Simulation summary

Formula	Space group	Theory	Remark	Result
Ni2NbAl	Fm-3m	RPBE	not checked against measurements; the lattice has imaginary phonons at 295 K in one or more functionals	Fermi surface area summed over both spins 23.5 Å⁻²; mean Fermi velocity 3.54 ×10⁵ m/s; density of states at the Fermi level 0.596 states/(eV atom)
formation of Al(CH3CH(CH2)CH3)* and one Br adatom from Al(CH3CH(CH2)CH3)Br* on the Al-terminated (110) surface of γ-phase TiAl	-	RPBE//rev-vdW-DF2	-	activation barrier from the adsorbed reactant 0.08 eV